Simulation summary

ZrMoSi2C4 (space group P3m1), P3m1 order with 20% unlike pairs; r2SCAN+D3(BJ)-ATM; computed band gap Eg 0.00 eV
matlockite-type gadolinium oxide chloride; sX-LDA; computed band gap Eg 5.67 eV
BaCaTaNbO6 (space group F-43m), on the lattice of BaSrTaNbO6; DFT-LDA; computed band gap Eg 0.00 eV
CsPCl6 (space group F-43m); WC; computed band gap Eg 1.90 eV